DFT results

orthorhombic HfZr<sub>2</sub>TiO<sub>8</sub> (space group No. 21), ε<sub>biax</sub> = +1.5% in the (010) plane by DFT (PBEsol) → calculated E<sub>gap</sub> 2.82 eV
cubic TaRu<sub>2</sub>In (space group No. 225) by HSE06 hybrid DFT (remark: doubtful) → calculated min. direct gap 0.462 eV
tetragonal AlTaN<sub>2</sub>O (space group No. 99), under 10 GPa by r2SCAN meta-GGA → mean atomic volume 12.7 A^3/atom
tetragonal CoNi<sub>2</sub>Ga (space group No. 123) by MS-B86bl → DOS near E<sub>F</sub> (about ±0.2 eV) 0.559 states/eV per atom, avg. Fermi velocity v<sub>F</sub> 2.774 10⁵ m/s, spin polarization near the Fermi level -62.93 %, maximum spin magnetic moment on a single atom 1.700 μB
Zn2Rh4HfMg (space group No. 107) by OFR2 (remark: doubtful: it includes the strain energy of another functional's geometry) → ΔE relative to the P4/mmm ordered structure (100% unlike pairs) -4.693 meV/atom
monoclinic TiV<sub>3</sub>O<sub>8</sub> (space group No. 6), [100], [010] shear strain component = +3.6% by r2SCAN meta-GGA → net magnetic moment μ 0.25 μ_B/atom
monoclinic Cd<sub>2</sub>Ge<sub>3</sub>O<sub>8</sub> (space group No. 12) by MACE-MPA-0 (machine-learned potential) → G<sub>H</sub> 49.24 GPa, Hill-averaged Young's modulus 131.9 GPa, ν<sub>VRH</sub> 0.340, longitudinal acoustic velocity (polycrystalline average) 5.766 km s⁻¹, v<sub>t</sub> (polycrystal) 2.840 km s⁻¹, Θ<sub>D</sub> (elastic) 415.4 K
AlB2-type tantalum diboride (space group No. 191), ε<sub>biax</sub> = -1.5% in the (10-10) plane by r2SCAN meta-GGA → DOS near E<sub>F</sub> (about ±0.2 eV) 0.309 states/eV per atom, avg. Fermi velocity v<sub>F</sub> 9.276 10⁵ m/s, total energy per atom referenced to zero strain 8.701 meV/atom, avg. in-plane stress (+ = tension) -10.26 GPa